DFT results

crystal	symmetry	case	functional	result
AuF₆Nb	Fm3̄m, #225	-	PBE0	calculated band gap 4.77 eV
CdIr₅	P4/mmm, #123	cell parameters taken from Pt₅Cd	optB88-vdW	D(E) averaged from about 0.2 eV below to about 0.2 eV above E_F 1.112 states/eV per atom